Cs2Rb2OIBr in I4mm | mBEEF | atomic volume 42.8 Å³/atom
Ti$_{3}$N$_{2}$O$_{3}$ in Cmcm, orthorhombic | Hartree-Fock+SOC | atomic volume 11.4 Å³/atom
SrPt2Zn3 in P6/mmm | mBEEF | atomic volume 18.1 Å³/atom
ordered Cs$_{0.5}$K$_{0.5}$CdAs$_{0.5}$P$_{0.5}$ in C2/m, monoclinic | r2SCAN meta-GGA | atomic volume 31.3 Å³/atom
CoCN$_{2}$ in P6$_{3}$/mmc, hexagonal, biaxial ε$_{∥}$ = -3%, (0001) plane | rMS-RPBEl | atomic volume 8.7 Å³/atom
Ba$_{4}$H$_{4}$At$_{3}$Cl in I4mm, tetragonal | DFT (PBEsol) | atomic volume 28.1 Å³/atom
ordered Al$_{0.25}$In$_{0.75}$P$_{0.25}$As$_{0.25}$Sb$_{0.5}$ in Cm, monoclinic | HSE06 hybrid DFT | atomic volume 29.4 Å³/atom
MoP$_{2}$ in C2/m, monoclinic, under 9 GPa | r2SCAN meta-GGA | atomic volume 14.0 Å³/atom
K$_{2}$InF$_{5}$ in P4/mmm, tetragonal | SG4 | atomic volume 20.3 Å³/atom
CaYCuS3 in C2/m | SG4 | atomic volume 20.1 Å³/atom
FrLi$_{3}$S$_{2}$ in P-3m1, trigonal | SCAN+rVV10 | atomic volume 31.8 Å³/atom
Sc$_{2}$O in P6$_{3}$mc, hexagonal | MACE-MPA-0 (machine-learned potential) | atomic volume 15.7 Å³/atom